Simulation summary

Calculations on chlorine incorporated on the nitrogen sublattice in aluminium nitride (spin-polarized, total moment 1 μB at charge state +1 and 0 μB at charge state 0, not the lowest-energy structure but a metastable one at charge state 0) with r²SCAN + one-dimensional multiphonon theory with HSE06 coupling (remark: such values missed their lab check badly, and real capture can be far faster) yield a direct non-radiative multiphonon capture cross-section for electrons at 300 K, defect initially in charge state +1 of 1.6e-14 cm².
With DD-r²SCAN + one-dimensional multiphonon theory with HSE06 coupling, we obtain for Sn on Si's site next to interstitial F in diamond cubic Si (Fd-3m) (net spin 1 μB at charge 0 and 0 μB at charge -1, in a metastable form at charge 0) (remark: one charge is never the lowest (negative U); from an extrapolated curve; other routes probably dominate; such values missed their lab check badly, and real capture can be far faster) a direct non-radiative multiphonon capture cross-section for electrons at 300 K, defect initially in charge state 0 of 9.8e-23 cm².
Calculations on silver incorporated on the silicon sublattice in zinc blende carborundum (total magnetic moment 2 μB for q = -1 and 1 μB for q = -2) with r²SCAN + one-dimensional multiphonon theory with HSE06 coupling (remark: the spin is unsure; one charge would lose its carrier to a band; such values missed their lab check badly, and real capture can be far faster) yield a direct non-radiative multiphonon capture cross-section for electrons at 300 K, defect initially in charge state -1 of 2e-18 cm².
With HISS + one-dimensional multiphonon theory with HSE06 coupling, we obtain for Ag on In's site in bixbyite In2O3 (Ia-3) (on the In site with 6 O neighbours at a mean 2.18 Å, net spin 1 μB at charge +1 and 0 μB at charge 0, in a metastable form at charge 0) (remark: the host also self-traps holes; such values missed their lab check badly, and real capture can be far faster) a hole capture cross section by direct multiphonon emission at 300 K for the defect in charge state 0 of 1.9e-15 cm².
Calculations on carbon incorporated on the nitrogen sublattice next to a vacant nitrogen site in beta-trisilicon tetranitride (P63/m) (on N bonded to 3 Si at 1.74 Å on average and N bonded to 3 Si at 1.74 Å on average, magnetization 0 μB per cell at charge -2 and 1 μB per cell at charge -3) with HSE06 + one-dimensional multiphonon theory (remark: the pair isn't bound at some charges; the repulsion is overstated; depends on where the coupling is taken; such values missed their lab check badly, and real capture can be far faster) yield a direct non-radiative multiphonon capture cross-section for electrons at 300 K, defect initially in charge state -2 of 2.7e-24 cm², a direct non-radiative multiphonon capture cross-section for electrons at 450 K, defect initially in charge state -2 of 2.9e-23 cm², an electron capture coefficient C_n at 300 K by direct multiphonon capture, initial charge state -2 of 3.8e-17 cm³/s and an activation energy of the electron capture cross-section near 300 K, charge state -2 of 0.16 eV.
With HSE06 + one-dimensional multiphonon theory, we obtain for sulfur incorporated on the oxygen sublattice in hafnium zirconate (Pc) (O position, neighbour shell 2 Hf + 2 Zr averaging 2.19 Å, spin moment 1 μB at q = +5, 0 μB at q = +4, metastable at q = +5) (remark: it has rearranged away from the named sites; one charge is never the lowest (negative U); an unsure charge correction; a lower structure may be missing; the host also self-traps holes; the repulsion is overstated; such values missed their lab check badly, and real capture can be far faster) a hole capture cross section by direct multiphonon emission at 300 K for the defect in charge state +4 of 1.7e-23 cm², a hole capture cross section by direct multiphonon emission at 450 K for the defect in charge state +4 of 6e-22 cm², a direct multiphonon hole capture coefficient at 300 K for the defect in charge state +4 of 1.2e-16 cm³/s and an E_a(σ_p) near 300 K, q = +4 before capture of 0.25 eV.
With HISS + one-dimensional multiphonon theory with HSE06 coupling, we obtain for Sn on Ga's site next to interstitial H in wurtzite GaN (P63mc) (net spin 1 μB at charge +1 and 0 μB at charge 0, in a metastable form at charge 0) (remark: one charge is never the lowest (negative U); such values missed their lab check badly, and real capture can be far faster) a direct non-radiative multiphonon capture cross-section for electrons at 300 K, defect initially in charge state +1 of 6.8e-14 cm² and a hole capture cross section by direct multiphonon emission at 300 K for the defect in charge state 0 of 1.7e-23 cm².
Calculations on a vacant oxygen site next to hydrogen at an interstitial site in α-quartz silicon(IV) oxide (total magnetic moment 0 μB for q = +1 and 1 μB for q = 0) with HSE06 + one-dimensional multiphonon theory (remark: one charge is never the lowest (negative U); one vibration describes it poorly; from an extrapolated curve; near or past the s-wave limit, so it only shows fast capture; such values missed their lab check badly, and real capture can be far faster) yield a direct non-radiative multiphonon capture cross-section for electrons at 300 K, defect initially in charge state +1 of 3.5e-14 cm², a direct non-radiative multiphonon capture cross-section for electrons at 450 K, defect initially in charge state +1 of 5e-14 cm², an electron capture coefficient C_n at 300 K by direct multiphonon capture, initial charge state +1 of 5.9e-07 cm³/s and an activation energy of the electron capture cross-section near 300 K, charge state +1 of 0.03 eV.
With r²SCAN + one-dimensional multiphonon theory with HSE06 coupling, we obtain for titanium incorporated on the indium sublattice in indium monophosphide (total magnetic moment 0 μB for q = +1 and 1 μB for q = 0) (remark: other routes probably dominate; depends on where the coupling is taken; such values missed their lab check badly, and real capture can be far faster) a direct non-radiative multiphonon capture cross-section for electrons at 300 K, defect initially in charge state +1 of 2.7e-23 cm².
Calculations on Al on Ge's site in alpha-quartz GeO2 (P3121) (net spin 2 μB at charge +1 and 1 μB at charge 0, in a metastable form at charge +1) with r²SCAN + one-dimensional multiphonon theory with HSE06 coupling (remark: one charge would lose its carrier to a band; from an extrapolated curve; such values missed their lab check badly, and real capture can be far faster) yield a hole capture cross section by direct multiphonon emission at 300 K for the defect in charge state 0 of 1.1e-17 cm².
With HSE06 + one-dimensional multiphonon theory, we obtain for an arsenic-on-gallium antisite defect next to hydrogen at an interstitial site in gallium monoarsenide (total magnetic moment 1 μB for q = 0 and 0 μB for q = -1) (remark: one charge is never the lowest (negative U); such values missed their lab check badly, and real capture can be far faster) a direct non-radiative multiphonon capture cross-section for electrons at 300 K, defect initially in charge state 0 of 4e-15 cm², a direct non-radiative multiphonon capture cross-section for electrons at 150 K, defect initially in charge state 0 of 2.3e-15 cm², a direct non-radiative multiphonon capture cross-section for electrons at 450 K, defect initially in charge state 0 of 4.9e-15 cm², an electron capture coefficient C_n at 300 K by direct multiphonon capture, initial charge state 0 of 1.9e-07 cm³/s and an activation energy of the electron capture cross-section near 300 K, charge state 0 of 0.02 eV.
With HSE06 + one-dimensional multiphonon theory, we obtain for Mn on Ti's site in tetragonal SrTiO3 (I4/mcm) (net spin 3 μB at charge 0 and 4 μB at charge -1) (remark: the carrier changes its orbital on the way; depends on the cell's size; may include a distortion of the host itself; other routes probably dominate; such values missed their lab check badly, and real capture can be far faster) a hole capture cross section by direct multiphonon emission at 300 K for the defect in charge state -1 of 1.1e-17 cm², a hole capture cross section by direct multiphonon emission at 150 K for the defect in charge state -1 of 9.1e-18 cm², a hole capture cross section by direct multiphonon emission at 450 K for the defect in charge state -1 of 1.8e-17 cm², a direct multiphonon hole capture coefficient at 300 K for the defect in charge state -1 of 7.5e-11 cm³/s and an E_a(σ_p) near 300 K, q = -1 before capture of 0.02 eV.
Calculations on manganese incorporated on the tin sublattice in rutile tin(IV) oxide (total magnetic moment 3 μB for q = 0 and 4 μB for q = -1) with r²SCAN + one-dimensional multiphonon theory with HSE06 coupling (remark: one charge would lose its carrier to a band; such values missed their lab check badly, and real capture can be far faster) yield a direct non-radiative multiphonon capture cross-section for electrons at 300 K, defect initially in charge state 0 of 2.3e-23 cm².
With HSE06 + one-dimensional multiphonon theory, we obtain for chlorine at a substitutional site in cubic carbon (Fd-3m) (total magnetic moment 3 μB for q = 0 and 2 μB for q = -1) (remark: the spin is unsure; from an extrapolated curve; such values missed their lab check badly, and real capture can be far faster) a direct non-radiative multiphonon capture cross-section for electrons at 300 K, defect initially in charge state 0 of 9.9e-19 cm², a direct non-radiative multiphonon capture cross-section for electrons at 150 K, defect initially in charge state 0 of 4.3e-19 cm², a direct non-radiative multiphonon capture cross-section for electrons at 450 K, defect initially in charge state 0 of 3.2e-18 cm², an electron capture coefficient C_n at 300 K by direct multiphonon capture, initial charge state 0 of 1.7e-11 cm³/s and an activation energy of the electron capture cross-section near 300 K, charge state 0 of 0.06 eV.
With HISS + one-dimensional multiphonon theory with HSE06 coupling, we obtain for zirconium incorporated on the gallium sublattice next to a vacant gallium site in beta-gallium sesquioxide (on Ga bonded to 4 O at 1.84 Å on average and Ga bonded to 4 O at 1.84 Å on average, magnetization 2 μB per cell at charge 0 and 1 μB per cell at charge -1) (remark: it has rearranged away from the named sites; one charge is never the lowest (negative U); from an extrapolated curve; such values missed their lab check badly, and real capture can be far faster) a direct non-radiative multiphonon capture cross-section for electrons at 300 K, defect initially in charge state 0 of 1e-19 cm².
Calculations on hydrogen at an interstitial site in zinc blende ZnS (total magnetic moment 0 μB for q = +1 and 1 μB for q = 0) with HISS + one-dimensional multiphonon theory with HSE06 coupling (remark: a lower electronic state was found; one charge is never the lowest (negative U); one vibration describes it poorly; such values missed their lab check badly, and real capture can be far faster) yield a hole capture cross section by direct multiphonon emission at 300 K for the defect in charge state 0 of 9.3e-18 cm².
Calculations on gallium incorporated on the zinc sublattice next to a vacant oxygen site in zinc monoxide (total magnetic moment 1 μB for q = +2 and 0 μB for q = +1) with HSE06 + one-dimensional multiphonon theory (remark: one charge is never the lowest (negative U); the pair isn't bound at some charges; near or past the s-wave limit, so it only shows fast capture; such values missed their lab check badly, and real capture can be far faster) yield a direct non-radiative multiphonon capture cross-section for electrons at 300 K, defect initially in charge state +2 of 2.3e-13 cm², a direct non-radiative multiphonon capture cross-section for electrons at 150 K, defect initially in charge state +2 of 1.4e-13 cm², a direct non-radiative multiphonon capture cross-section for electrons at 450 K, defect initially in charge state +2 of 3.4e-13 cm², an electron capture coefficient C_n at 300 K by direct multiphonon capture, initial charge state +2 of 5.3e-06 cm³/s and an activation energy of the electron capture cross-section near 300 K, charge state +2 of 0.03 eV.
Calculations on rhenium incorporated on the gallium sublattice in gallium monophosphide (total magnetic moment 1 μB for q = +1 and 0 μB for q = 0) with HSE06 + one-dimensional multiphonon theory (remark: from an extrapolated curve; other routes probably dominate; such values missed their lab check badly, and real capture can be far faster) yield a hole capture cross section by direct multiphonon emission at 300 K for the defect in charge state 0 of 3.9e-20 cm², a hole capture cross section by direct multiphonon emission at 150 K for the defect in charge state 0 of 1.2e-20 cm², a hole capture cross section by direct multiphonon emission at 450 K for the defect in charge state 0 of 1e-19 cm², a direct multiphonon hole capture coefficient at 300 K for the defect in charge state 0 of 5.5e-13 cm³/s and an E_a(σ_p) near 300 K, q = 0 before capture of 0.06 eV.
Calculations on La on Al's site next to a vacancy of O in alpha-Al2O3 (R-3c) (net spin 1 μB at charge +1 and 0 μB at charge 0) with HSE06 + one-dimensional multiphonon theory (remark: other routes probably dominate; such values missed their lab check badly, and real capture can be far faster) yield a direct non-radiative multiphonon capture cross-section for electrons at 300 K, defect initially in charge state +1 of 2.8e-19 cm², a direct non-radiative multiphonon capture cross-section for electrons at 150 K, defect initially in charge state +1 of 1.4e-19 cm², a direct non-radiative multiphonon capture cross-section for electrons at 450 K, defect initially in charge state +1 of 1e-18 cm², an electron capture coefficient C_n at 300 K by direct multiphonon capture, initial charge state +1 of 5.2e-12 cm³/s and an activation energy of the electron capture cross-section near 300 K, charge state +1 of 0.06 eV.
Calculations on barium incorporated on the hafnium sublattice next to a vacant oxygen site in monoclinic hafnium(IV) oxide (P21/c) (on O bonded to 3 Hf at 2.08 Å on average, magnetization 0 μB per cell at charge -2 and 1 μB per cell at charge -3) with HSE06 + one-dimensional multiphonon theory (remark: such values missed their lab check badly, and real capture can be far faster) yield a direct non-radiative multiphonon capture cross-section for electrons at 300 K, defect initially in charge state -2 of 1.8e-20 cm², a direct non-radiative multiphonon capture cross-section for electrons at 150 K, defect initially in charge state -2 of 8.5e-23 cm², a direct non-radiative multiphonon capture cross-section for electrons at 450 K, defect initially in charge state -2 of 2.3e-19 cm², an electron capture coefficient C_n at 300 K by direct multiphonon capture, initial charge state -2 of 1.7e-13 cm³/s and an activation energy of the electron capture cross-section near 300 K, charge state -2 of 0.18 eV.
Calculations on phosphorus incorporated on the silicon sublattice in sinoite (disilicon dinitride oxide) (total magnetic moment 1 μB for q = 0 and 0 μB for q = -1) with r²SCAN + one-dimensional multiphonon theory with HSE06 coupling (remark: one charge is never the lowest (negative U); it has rearranged away from the named sites; one vibration describes it poorly; such values missed their lab check badly, and real capture can be far faster) yield a direct non-radiative multiphonon capture cross-section for electrons at 300 K, defect initially in charge state 0 of 2.2e-14 cm².
Calculations on tin incorporated on the yttrium sublattice in cubic yttrium sesquioxide (Ia-3) (on Y bonded to 6 O at 2.28 Å on average, magnetization 0 μB per cell at charge +1 and 1 μB per cell at charge 0) with r²SCAN + one-dimensional multiphonon theory with HSE06 coupling (remark: one charge is never the lowest (negative U); from an extrapolated curve; near or past the s-wave limit, so it only shows fast capture; such values missed their lab check badly, and real capture can be far faster) yield a direct non-radiative multiphonon capture cross-section for electrons at 300 K, defect initially in charge state +1 of 3.9e-12 cm².
Calculations on carbon incorporated on the oxygen sublattice in monoclinic zirconium(IV) oxide (P21/c) (on O bonded to 4 Zr at 2.21 Å on average, magnetization 1 μB per cell at charge -1 and 0 μB per cell at charge -2) with HSE06 + one-dimensional multiphonon theory (remark: one charge is never the lowest (negative U); such values missed their lab check badly, and real capture can be far faster) yield a direct non-radiative multiphonon capture cross-section for electrons at 300 K, defect initially in charge state -1 of 1.1e-22 cm², a direct non-radiative multiphonon capture cross-section for electrons at 150 K, defect initially in charge state -1 of 4.5e-24 cm², a direct non-radiative multiphonon capture cross-section for electrons at 450 K, defect initially in charge state -1 of 1.6e-21 cm², an electron capture coefficient C_n at 300 K by direct multiphonon capture, initial charge state -1 of 7.4e-16 cm³/s and an activation energy of the electron capture cross-section near 300 K, charge state -1 of 0.15 eV.
Calculations on phosphorus incorporated on the silicon sublattice next to a vacant germanium site in zinc blende SiGe (alloy with ordered site occupancy, spin-only moment 1 μ_B at charge state 0, 0 μ_B at charge state -1) with r²SCAN + one-dimensional multiphonon theory with HSE06 coupling (remark: the same atoms are lower as another defect; the carrier changes its orbital on the way; from an extrapolated curve; other routes probably dominate; near or past the s-wave limit, so it only shows fast capture; such values missed their lab check badly, and real capture can be far faster) yield a hole capture cross section by direct multiphonon emission at 300 K for the defect in charge state -1 of 5.3e-13 cm².
With HISS + one-dimensional multiphonon theory with HSE06 coupling, we obtain for palladium incorporated on the cadmium sublattice in cadmium(II) telluride (total magnetic moment 2 μB for q = 0 and 1 μB for q = -1) (remark: from an extrapolated curve; other routes probably dominate; such values missed their lab check badly, and real capture can be far faster) a hole capture cross section by direct multiphonon emission at 300 K for the defect in charge state -1 of 1.1e-18 cm².
With r²SCAN + one-dimensional multiphonon theory with HSE06 coupling, we obtain for titanium incorporated on the lanthanum sublattice in A-type lanthanum sesquioxide (total magnetic moment 1 μB for q = +2 and 0 μB for q = +1) (remark: one charge would lose its carrier to a band; the host also self-traps holes; from an extrapolated curve; such values missed their lab check badly, and real capture can be far faster) a hole capture cross section by direct multiphonon emission at 300 K for the defect in charge state +1 of 8.1e-21 cm².
With HSE06 + one-dimensional multiphonon theory, we obtain for yttrium incorporated on the zirconium sublattice in zircon-type ZrSiO4 (total magnetic moment 1 μB for q = 0 and 0 μB for q = -1) (remark: the carrier changes its orbital on the way; depends on the cell's size; from an extrapolated curve; other routes probably dominate; near or past the s-wave limit, so it only shows fast capture; such values missed their lab check badly, and real capture can be far faster) a hole capture cross section by direct multiphonon emission at 300 K for the defect in charge state -1 of 5.7e-15 cm², a hole capture cross section by direct multiphonon emission at 450 K for the defect in charge state -1 of 1.2e-14 cm², a direct multiphonon hole capture coefficient at 300 K for the defect in charge state -1 of 3.4e-08 cm³/s and an E_a(σ_p) near 300 K, q = -1 before capture of 0.06 eV.
Calculations on gallium incorporated on the magnesium sublattice in magnesium monoxide (total magnetic moment 0 μB for q = +1 and 1 μB for q = 0) with DD-r²SCAN + one-dimensional multiphonon theory with HSE06 coupling (remark: one charge is never the lowest (negative U); from an extrapolated curve; near or past the s-wave limit, so it only shows fast capture; such values missed their lab check badly, and real capture can be far faster) yield a direct non-radiative multiphonon capture cross-section for electrons at 300 K, defect initially in charge state +1 of 2.3e-12 cm².
Calculations on aluminum incorporated on the zinc sublattice next to a vacant zinc site in monoclinic indium gallium zinc oxide (P2/m) (ordered cation arrangement, net magnetization 1 μB (q = 0), 0 μB (q = -1)) with DD-r²SCAN + one-dimensional multiphonon theory with HSE06 coupling (remark: one charge is never the lowest (negative U); the carrier changes its orbital on the way; from an extrapolated curve; near or past the s-wave limit, so it only shows fast capture; such values missed their lab check badly, and real capture can be far faster) yield a hole capture cross section by direct multiphonon emission at 300 K for the defect in charge state -1 of 8.1e-14 cm².
Calculations on nitrogen incorporated on the oxygen sublattice in cubic scandium sesquioxide (Ia-3) (total magnetic moment 0 μB for q = +1 and 1 μB for q = 0) with DD-r²SCAN + one-dimensional multiphonon theory with HSE06 coupling (remark: a lower electronic state was found; the carrier changes its orbital on the way; one vibration describes it poorly; near or past the s-wave limit, so it only shows fast capture; such values missed their lab check badly, and real capture can be far faster) yield a hole capture cross section by direct multiphonon emission at 300 K for the defect in charge state 0 of 3.2e-14 cm².
Calculations on carbon at a substitutional site next to nitrogen at a substitutional site in germanium (total magnetic moment 1 μB for q = -2 and 0 μB for q = -3) with r²SCAN + one-dimensional multiphonon theory with HSE06 coupling (remark: it has rearranged away from the named sites; one charge is never the lowest (negative U); depends on the cell's size; one charge would lose its carrier to a band; such values missed their lab check badly, and real capture can be far faster) yield a direct non-radiative multiphonon capture cross-section for electrons at 300 K, defect initially in charge state -2 of 1.5e-18 cm².
With DD-r²SCAN + one-dimensional multiphonon theory with HSE06 coupling, we obtain for nitrogen incorporated on the oxygen sublattice in anatase (titanium(IV) oxide) (total magnetic moment 0 μB for q = +5 and 1 μB for q = +4) (remark: it has rearranged away from the named sites; one charge is never the lowest (negative U); the host also self-traps holes; such values missed their lab check badly, and real capture can be far faster) a hole capture cross section by direct multiphonon emission at 300 K for the defect in charge state +4 of 4.2e-20 cm².